Computed values

orthorhombic GePtO<sub>4</sub> (space group #65)
functional: r²SCAN+rVV10
remark: doubtful: it includes the strain energy of another functional's geometry
formation energy: -1.3 eV per atom

Ca2GeS3 (space group P-3m1), on the lattice of Ca2SnS3
functional: B3PW91
theoretical E<sub>g</sub>^dir: 3.049 eV